Formula & Case & Functional & Remark & Most negative segregation energy among the sites, from the most stable site in bulk Cu (negative = attractive) [eV] \\
\hline
Zn solutes at the symmetric Σ11 (113)[1$\bar{1}$0] tilt boundary in fcc Cu & 1.18 solute atoms per nm² & PBEsol & the same calculation in r2SCAN missed its lab check & -0.09 \\